Calculated properties

Compound	Symmetry	System	Method	Result
RuFeTiSi	F-43m	antimony on the silicon site, growth conditions giving the lowest defect formation energy	r2SCAN with HSE06 band edges	formation energy in the +1 charge state with the Fermi level at the valence band maximum 0.77 eV; formation energy in the 0 charge state with the Fermi level at the valence band maximum 2.14 eV
cubic antiperovskite BiCa3N	-	interstitial nitrogen, growth conditions giving the lowest defect formation energy	r2SCAN with HSE06 band edges	formation energy in the +2 charge state with the Fermi level at the valence band maximum 2.47 eV; formation energy in the +1 charge state with the Fermi level at the valence band maximum 1.85 eV; formation energy in the 0 charge state with the Fermi level at the valence band maximum 2.21 eV; formation energy in the -1 charge state with the Fermi level at the valence band maximum 2.78 eV
Cu3Y3Sb4	I-43d	zirconium on the yttrium site, growth conditions giving the lowest defect formation energy	r2SCAN with HSE06 band edges	formation energy in the +1 charge state with the Fermi level at the valence band maximum 0.29 eV; formation energy in the 0 charge state with the Fermi level at the valence band maximum 0.91 eV
diopside-type MgCaGe2O6	-	nitrogen on the oxygen site, 8f site at (0.14, 0.03, 0.01), most favorable growth conditions for the defect	r2SCAN with HSE06 band edges	formation energy in the +3 charge state with the Fermi level at the valence band maximum -0.18 eV; formation energy in the +2 charge state with the Fermi level at the valence band maximum 0.71 eV; formation energy in the +1 charge state with the Fermi level at the valence band maximum 1.17 eV; formation energy in the 0 charge state with the Fermi level at the valence band maximum 2.78 eV; formation energy in the -1 charge state with the Fermi level at the valence band maximum 4.89 eV